H-covered 4H-SiC(000-1), neutral B atom on C's site, 0.98 nm² cell | r2SCAN+rVV10 | mean length of the B atom's bonds to the host (in the top atomic layer): 1.99 Å | mean length of the B atom's bonds to the host (in the third atomic layer): 1.96 Å | mean length of the B atom's bonds to the host (in the fifth atomic layer): 1.94 Å | mean length of the B atom's bonds to the host (in the top atomic layer, without that site's H): 1.91 Å